Simulation summary

| Crystal | Space group | expt. | Theory | E_hull [meV atom⁻¹] | Crystal binding energy relative to isolated atoms [eV/atom] | Crystallographic density D_x [g/cm³] | Spin-orbit-corrected formation energy per atom [eV/atom] |
|---|---|---|---|---|---|---|---|
| cesium zinc tin selenide Cs2ZnSn3Se8 | #19 | density = 4.822 g/cm³ (orthorhombic, calculated from X-ray cell) | r2SCAN+rVV10 | 0.0 | 3.32 | 4.83 | -0.802 |
| PbSnH2Cl8 | #12 | - | r2SCAN+rVV10 | 18 | 2.86 | 3.38 | -1.024 |